Simulation summary

Task: estimate the PBEsol result for a neutral magnesium monovacancy (VMg) (next to 2 S and 2 Se) in Mg₃Pb₃S₄Se₂ (space group #5) (36 atoms per supercell).
Answer: calculated largest spacing between adjacent energy levels near the Fermi level 1.093 eV and calculated gap between the highest occupied and lowest unoccupied levels 0.000 eV

Task: estimate the HISS result for ordered Mg₀.₁₂₅Cd₀.₅Hg₀.₃₇₅S (space group #156).
Answer: calculated largest spacing between adjacent energy levels near the Fermi level 1.766 eV and calculated gap between the highest occupied and lowest unoccupied levels 1.766 eV

Task: estimate the HSE06 result for Cu₃FrS₂ (space group #164).
Answer: calculated largest spacing between adjacent energy levels near the Fermi level 2.729 eV and calculated gap between the highest occupied and lowest unoccupied levels 2.729 eV

Q: What does HSE03 give for a sheet of PbFAt?
A: The calculated largest spacing between adjacent energy levels near the Fermi level is 2.303 eV and the calculated gap between the highest occupied and lowest unoccupied levels is 2.303 eV.

Task: estimate the DSH result for Be2La2O5 (space group C2/c).
Answer: calculated largest spacing between adjacent energy levels near the Fermi level 6.988 eV and calculated gap between the highest occupied and lowest unoccupied levels 6.988 eV

Task: estimate the PBEsol result for ordered Sc₀.₅Ga₀.₂₅Al₀.₂₅N (space group #6).
Answer: calculated largest spacing between adjacent energy levels near the Fermi level 2.620 eV and calculated gap between the highest occupied and lowest unoccupied levels 2.620 eV

Q: What does HSE06 give for the neutral rubidium self-interstitial (Rbᵢ) in CsPdRbS₂ (space group #44) (35 atoms per supercell)?
A: The calculated largest spacing between adjacent energy levels near the Fermi level is 2.041 eV and the calculated gap between the highest occupied and lowest unoccupied levels is 0.000 eV.

Q: What does HSE06 give for NaBH4 (space group P42/nmc)?
A: The calculated largest spacing between adjacent energy levels near the Fermi level is 7.622 eV and the calculated gap between the highest occupied and lowest unoccupied levels is 7.622 eV.